Simulation summary

AuHfN (Pmmn)
functional: r2SCAN
optical absorption per unit volume of a small spherical particle in water between 400 and 700 nm: 20 μm²/μm³
optical absorption per unit volume of a small spherical particle in water between 700 and 1350 nm: 3.9 μm²/μm³